Computed values

TiWSi4 (C2/m) by WC (remark: doubtful: it includes the strain energy of another functional's geometry) => formation energy -0.30 eV per atom